{"compound": "Fe2CoPtNi2", "space_group": "P4mm", "system": "-2.4% biaxial strain in the (110) plane", "method": "optB88-vdW", "total magnetic moment per atom [Bohr magnetons per atom]": 1.42}
{"compound": "hcp cobalt", "space_group": "P63/mmc, #194", "system": "+2% uniaxial deformation along [1-100], cell otherwise fixed", "method": "PBEsol+SOC", "total magnetic moment per atom [Bohr magnetons per atom]": 1.59, "measured": "unstrained Co (hcp, P63/mmc): saturation moment per atom = 1.71 μB"}
{"compound": "KCaAs", "space_group": "P4/nmm", "method": "SevenNet-l3i5 (machine-learned potential)", "lowest optical phonon frequency at Γ (imaginary shown as negative) [cm^-1]": 49.63}
{"compound": "ZrVCu", "space_group": "Imma, #74", "system": "in the ZrVIr lattice", "method": "hybrid DFT (HSE06)", "calculated band-gap energy [eV]": 0.00}